## CrW<sub>2</sub>CN<sub>2</sub> (C2), under 5 GPa pressure
PET-OMat-S (machine-learned potential) results
mean atomic volume: 9.6 A^3/atom